Computed values

* ScTi2N3 in Immm, no. 71: DFT-PBEsol ΔEf -1.96 eV/atom
* LiGaO2 in Cm, no. 8: DFT-HSE06 ΔEf -2.08 eV/atom
* Ge5Si3S16 in P1: a fit to the RPA's screening (on r2SCAN's bands) screening parameter μ 1.22 Å⁻¹
* higher manganese silicide Mn4Si7: DFT-r2SCAN mass density 5.39 g/cc, signed distance to the hull of all other phases (positive above) 18 meV per atom, cohesive energy 4.39 eV/atom [expt.: density 5.186 g/cm³ (tetragonal Mn4Si7 type)]
* CaB2C2 in I4/mcm, no. 140: DFT-r2SCAN compression modulus 142 GPa
* BaGe2B6 in R3m, no. 160: DFT-r2SCAN calculated minimum vertical gap between the valence and conduction bands 2.37 eV
* PtZn2Si in I-42d: r2SCANh ΔEf 0.05 eV/atom
* MgP2 in Pna21, no. 33: DFT-r2SCAN net spin moment 0.00 μB/atom
* α-P3N5 in C2/c, no. 15: DFT-HSE06 calculated minimum vertical gap between the valence and conduction bands 5.33 eV
* CaCo2GeO6 in C2/m, no. 12: DFT-r2SCAN ΔEf -1.94 eV/atom
* MgInAlS4 in Imma: r2SCAN+rVV10 shear elastic modulus 35 GPa, elastic modulus (E) 91 GPa
* K3Sr2P in P4/nmm, no. 129: DFT-r2SCAN maximum on-site magnetic moment 0.17 Bohr magnetons, μ0M 0.00 T, magnitude of the spin polarization at the Fermi level 0.00 %, min(E_non-FM) − EFM -10 meV per magnetic atom